According to one-shot HSE06 on r2SCAN+rVV10 orbitals and geometries, an isolated slab with 6 metal-atom layers built from bulk ferroelectric Pca21 ZrO2 in the (010) orientation (polar axis c, with 1 HF taken up on each face per 27 Å² cell) (remark: not checked against measurements; sensitive to the arrangement of H) has a change in ionisation energy from the bare film (from the bulk band edge, mean of both faces) of 0.55 eV. At the one-shot HSE06 on r2SCAN+rVV10 orbitals and geometries level, a vacuum-separated Hf0.5Zr0.5O2 (101) slab containing 5 cation planes and constructed from the tetragonal structure (space group P42/nmc) (indexed on a 3.6 × 3.6 × 5.2 Å cell, Hf and Zr in alternate planes, with 2 H2O taken up on each face per 45 Å² cell) (remark: not checked against measurements; it may have no barrier to the lower form; sensitive to the arrangement of H; only metastable) shows a change in ionisation energy from the bare film (from the bulk band edge, mean of both faces) of -0.56 eV. At the one-shot HSE06 on r2SCAN+rVV10 orbitals and geometries level, a free-standing (112) film of 6 cation layers cut from anatase (I41/amd) TiO2 (with 2 H2O taken up on each face per 29 Å² cell) (remark: not checked against measurements; sensitive to the arrangement of H) shows a change in ionisation energy from the bare film (from the bulk band edge, mean of both faces) of -1.59 eV. According to one-shot HSE06 on r2SCAN+rVV10 orbitals and geometries, an isolated slab with 5 metal-atom layers built from bulk ferroelectric Pca21 HfO2 in the (111) orientation (polar axis c, at -1.5% biaxial strain, with 1 × (OH⁻ added on the positive face and H⁺ added on the negative face) per 44 Å² cell) (remark: not checked against measurements; sensitive to the arrangement of H) has a change in ionisation energy from the bare film (from the bulk band edge, mean of both faces) of -0.69 eV.